| Formula | Symmetry | Case | Method | Remark | Result |
|---|---|---|---|---|---|
| zirconium(IV) silicate (ZrSiO$_4$) | I4$_1$/amd | substitutional F impurity at the O site complexed with an O-site vacancy ($\mathrm{F_{O}}$–$\mathrm{V_{O}}$), charge +3, atom: F with 2 Zr at 2.11 to 2.22 Å and 2 O at 2.43 to 2.54 Å, part of the defect | r²SCAN | - | Bader charge of F (ground state) -0.76 e |
| metallic rhodium (Rh) | Fm$\bar{3}$m | randomly distributed As_Rh substitutional defects, 12.0 defects per 100 lattice sites | LDA on PBEsol geometries | - | density of states at the Fermi level 1.2 states/(eV atom) |
| monoclinic arsenic(III) selenide | P2$_1$/c | substitutional Cd impurity at the As site ($\mathrm{Cd_{As}}$), occupying 4e with 3 Se neighbours at an average 2.42 Å | DD-RSH-CAM | - | distance from the Cd atom to its nearest neighbour, Se (charge +3) 2.66 Å; displacement of the Cd atom from the lattice site (charge +3) 2.31 Å; distance from the Cd atom to its nearest neighbour, Se (charge +1) 2.60 Å; displacement of the Cd atom from the lattice site (charge +1) 1.40 Å; distance from the Cd atom to its nearest neighbour, Se (charge -1) 2.60 Å; displacement of the Cd atom from the lattice site (charge -1) 0.31 Å |
| monoclinic hafnium dioxide | - | substitutional Sn impurity at the Hf site complexed with a substitutional W impurity at the Hf site ($\mathrm{Sn_{Hf}}$–$\mathrm{W_{Hf}}$), charge -1, spin 1/2, about C1 symmetry, nucleus: O with 3 Hf at 2.09 to 2.20 Å and 1 Sn at 2.39 Å, 4.11 Å from the atom with the most spin | r2SCAN on HSE06 geometries | this charge is never the stable one; may be spin-contaminated; in a test radical the isotropic part was over 25% off the all-electron value | isotropic ¹⁷O hyperfine coupling a 52.1 MHz; axial ¹⁷O hyperfine coupling b (A∥ = a + 2b) 4.83 MHz |